compound	symmetry	system	method	r2SCAN molecular adsorption energy of H2O [eV]
NaO7Rh2Y2	Cmc21	(100) face	r2SCAN	-0.79
Ag2B4Ti3	P-3m1	(0001) face	r2SCAN	-0.28
Au2Nb2ReRu	Pmma	(001) face	r2SCAN	-0.24
In3LaO9Y2	P63cm	(11-20) face	r2SCAN	-1.15
GeW	P4/mmm	(001) face	r2SCAN	-0.27
Ni7Cu4Si	Pmmm	(120) surface	r2SCAN	-0.45
B19 IrW	-	(100) face	r2SCAN	-0.69
Sc6Rh8Hg3	P4/mmm	(001) surface	r2SCAN	-0.17
Pt4Cu2ZnAl	Cmmm	(011) surface	r2SCAN	-0.68
Nb3Au	Pm-3n	(111) surface	r2SCAN	-1.08
B3NiSc	P3m1	(0001) face	r2SCAN	-0.46
CaBi12BeTe21	R3	(0001) surface	r2SCAN	-0.46
ordered CoGe0.3Si0.7	P21	(100) face	r2SCAN	-0.63
Co2Ga3	P-3m1	(01-11) face	r2SCAN	-0.39
AuBGe29Ni26Pt5Si2	Pm	(011) face	r2SCAN	-0.56
Ni5Pd2	Ibam	(110) face	r2SCAN	-0.57
Au3N4Ti6	P3m1	(0001) face	r2SCAN	-0.24
Th3As5S	C2/m	(001) surface	r2SCAN	-0.82
Mo3Te3S	R-3	(10-11) surface	r2SCAN	-0.81
IrMoPt2	C2/m	(001) face	r2SCAN	-0.55
Ga4Ir5MgPtZn	Imm2	(010) face	r2SCAN	-0.75
WNi5Cu3	Pmmn	(001) surface	r2SCAN	-0.56
Au5C4Ta6	P-3m1	(0001) face	r2SCAN	-0.29
Zr2CSb2	P-3m1	(0001) surface	r2SCAN	-0.12
OSb4Sn6Te	Cm	(131) face	r2SCAN	-0.33
Bi30In32OSn2	Pm	(001) face	r2SCAN	-0.18
W6GaSi	Pmma	(001) surface	r2SCAN	-0.38
B6Co8Fe3Ni12	Fm-3m	(111) face	r2SCAN	-0.80
Ta6Au7C4	R-3m	(0001) surface	r2SCAN	-0.35
As5Ge2Tc5	P-4n2	(001) face	r2SCAN	-0.70